{"compound": "ZrP", "space_group": "P63/mmc", "method": "hybrid DFT (HSE06)", "density of states within about 0.2 eV of the Fermi energy [states/eV per atom]": 0.463, "mean Fermi velocity ⟨v_F⟩ [10⁵ m/s]": 4.952}